DFT results

CsCu2Sb (#12) was studied in vdW-DF3-opt2, where its total magnetic moment per atom equals 0.00 Bohr magnetons per atom.
PtAg2 (#164) was studied in r2SCAN, where its total magnetic moment per atom equals 0.00 Bohr magnetons per atom.
Within r2SCAN+U+rVV10, Ni4(NO2)(NO3)7 (P1) is found to have a total magnetic moment per atom of 0.00 Bohr magnetons per atom.
Within r2SCAN+rVV10, Sr2XeF8 (#128) is found to have a total magnetic moment per atom of 0.00 Bohr magnetons per atom.
CdP2H (P2/c) was studied in r2SCAN, where its total magnetic moment per atom equals 0.00 Bohr magnetons per atom.
A-type Y2O3 was studied in r2SCAN, where its total magnetic moment per atom equals 0.00 Bohr magnetons per atom.
MnAl7Nb8O31F (#6) was studied in r2SCAN0 (remark: the magnetic order is undecided), where its total magnetic moment per atom equals 0.10 Bohr magnetons per atom.
Within r2SCAN+U, MnV2O7 (#205) is found to have a total magnetic moment per atom of 0.00 Bohr magnetons per atom.
Na2LaAcO2N2H2 (P-3m1) was studied in r2SCAN, where its total magnetic moment per atom equals 0.00 Bohr magnetons per atom.
Within r2SCAN, LiWAsO6 (#102) is found to have a total magnetic moment per atom of 0.00 Bohr magnetons per atom.
Within HSE06, AuTi6O12Cl (#15) is found to have a total magnetic moment per atom of 0.00 Bohr magnetons per atom.
Cu7NiO8 (#123) was studied in r2SCAN+U, where its total magnetic moment per atom equals 0.00 Bohr magnetons per atom.
Within r2SCAN, Ni6IrAl6Si2 (#166) is found to have a total magnetic moment per atom of 0.00 Bohr magnetons per atom.
Zn14InGa3O20 (#6) was studied in r2SCAN, where its total magnetic moment per atom equals 0.00 Bohr magnetons per atom.
Within r2SCAN, Ba6CaI2F12 (#174) is found to have a total magnetic moment per atom of 0.00 Bohr magnetons per atom.
Within r2SCAN+rVV10, ZnH2 (I-42d) is found to have a total magnetic moment per atom of 0.00 Bohr magnetons per atom.
Within r2SCAN, Ir6InSn2B3 (#189) is found to have a total magnetic moment per atom of 0.00 Bohr magnetons per atom.
HfOSe (#198) was studied in r2SCAN, where its total magnetic moment per atom equals 0.00 Bohr magnetons per atom.
Ba2Pd9Hg (#187) was studied in BEEF-vdW, where its total magnetic moment per atom equals 0.00 Bohr magnetons per atom.
Within HSEsol, TlCuSc2O4 (P-3m1) is found to have a total magnetic moment per atom of 0.00 Bohr magnetons per atom.
La6Th2O8Te5 (#139) was studied in r2SCAN, where its total magnetic moment per atom equals 0.00 Bohr magnetons per atom.
ThPt12 (#166) was studied in r2SCAN, where its total magnetic moment per atom equals 0.00 Bohr magnetons per atom.
Within r2SCAN, HgIn2Ge2Si3As4 (#9) is found to have a total magnetic moment per atom of 0.00 Bohr magnetons per atom.
La2RuAl3 (#194) was studied in r2SCAN, where its total magnetic moment per atom equals 0.00 Bohr magnetons per atom.